Compound; Space group; Method; Electrical resistivity at 300 K [micro-ohm cm]
LaCuSi; P63/mmc, hexagonal; PBEsol; 49.4